First-principles data

P substituting for S (site 2 of 2) in ordered MoS0.5Se1.5 (P3m1) (substitution level 1/6) was studied in SevenNet-l3i5+D3(BJ) (machine-learned potential), where its substitution energy equals 0.9 eV.
Within MS2, an ultrathin sheet of ClScTe (biaxially strained in-plane by +1%) (remark: doubtful) is found to have an electron affinity χ of 3.5 eV.
Within r2SCAN meta-GGA, a neutral O interstitial in Zn3InAlO6 (R3m) (33-atom cell, from the pure elements) is found to have a formation energy E_f of 1.8 eV.
A sheet of rhombohedral Bi2Se3 (R-3m) (3 layers) was studied in PET-OMAD-S+D3(BJ) (machine-learned potential), where its cleaving energy equals 0.6 J/m^2.